Computed values

We ran r²SCAN+rVV10 on cation–anion co-doped tetragonal Hf0.5Zr0.5O2 (P42/nmc) with Ga on 3.12% of cation sites and F on 1.56% of anion sites (stress-free, Zr16Hf15GaO63F SQS supercell, one configuration) and found that its effective coordination number of O is 3.2, its mean bond length of O is 2.129 Å, its effective coordination number of F is 2.9 and its mean bond length of F is 2.229 Å.
When the O atom (of those within 4 Å) whose 1s level changes most at an O vacancy (charge +2) in non-crystalline In–Ga–Zn oxide with [In]:[Ga]:[Zn] = 1:3:2 is calculated with r²SCAN with half a core hole (remark: such values missed their lab check; a learned potential made the glass; some sites include a lasting rearrangement of the glass), the onset of the O K-edge absorption (where the cross-section reaches 0.25 Mb, with 1 eV broadening, calibrated to ZnO's measured peak, mean over 16 sites) is 532.15 eV, the onset of the O K-edge absorption (where the cross-section reaches 0.25 Mb, with 1 eV broadening, calibrated to ZnO's measured peak, lowest of 16 sites) is 531.40 eV, the onset of the O K-edge absorption (where the cross-section reaches 0.25 Mb, with 1 eV broadening, calibrated to ZnO's measured peak, highest of 16 sites) is 532.90 eV, the scatter (1σ) of the onset of the O K-edge absorption (over 16 sites) is 0.44 eV, the onset of the O K-edge absorption (where the cross-section reaches 0.25 Mb, with 1 eV broadening, calibrated to ZnO's measured peak, mean over the 5 sites where it's bonded to 2 Ga and 1 Zn) is 532.07 eV and the onset of the O K-edge absorption (where the cross-section reaches 0.25 Mb, with 1 eV broadening, calibrated to ZnO's measured peak, mean over the 3 sites where it's bonded to 3 Ga) is 532.43 eV.